DFT results

According to Ziman's formula (on r2SCAN's electron-phonon coupling, with PBEsol's spin-orbit correction), FeB-type HfB (space group #62) (spin-orbit: if heavy) has a relative temperature coefficient of the electron-phonon resistivity, d(ln ρ)/dT, at 300 K of 0.415 % per K.